DFT results

(11-20) alpha-lithium aluminate surface (R-3m), 9.8 Å thick film
functional: PBE0@PBE
electron affinity: 1.58 eV